crystal, symmetry, system, measured, functional, result
Au3 Bi4 Ce3, I-43d, -, -, r2SCAN+rVV10, volume 27.0 Å³ per atom
Ag1 S2 Y1, P2_12_12_1, -, -, DFT (r2SCAN), volume 22.2 Å³ per atom
N3 Na1, P3_121, -, N3 Na1 (R-3m): formation enthalpy = 21.71 kJ/mol (298 K), PBE0, energy of formation 0.04 eV per atom
I1 Lu1 Mo1 O7, P3, -, -, r2SCAN+D4, calculated band gap 4.65 eV
Cs5Rb3Pt4, Pm, start: r²SCAN, -, G0W0 from r2SCAN, least direct gap by G0W0 from r2SCAN 2.81 eV; excess of the least direct gap over the band gap by G0W0 from r2SCAN 0.04 eV
F6 Mo1 Ni1, R-3, element: Li, -, r2SCAN+U, calculated band gap once filled with Li 3.68 eV
In2 Se4 Zn1, P-42m, -, "In2 Se4 Zn1 (defect chalcopyrite, I-4): density = 5.44 g/cm³", r2SCAN+rVV10, density 5.41 g/cm³; energy above competing phases -17 meV/atom; cohesive energy 3.28 eV/atom
Ba2 F7 Y1, Immm, -, -, hybrid DFT (HSE06), calculated band gap 8.57 eV